Calculated properties

| Crystal | Case | Theory | Remark | Adsorption energy, negative when adsorption is favourable [eV] |
|---|---|---|---|---|
| W(CO)₆ on clean monoclinic HfO₂(001) | coverage 0.95 per nm², intact | ωB97M-V//r2SCAN+rVV10 | not checked against measurements; the surface is metastable, as it has a lower form; a bond of the surface opens | -2.23 |